First-principles data

Q: What does DFT-PBEsol give for C2GaGeV4 (P-6m2, hexagonal)?
A: The ΔEf is -0.59 eV per atom.

Q: What does BLYP give for MgRh5Zn4 (P4/mmm) (remark: doubtful: it includes the strain energy of another functional's geometry)?
A: The ΔEf is -0.39 eV per atom.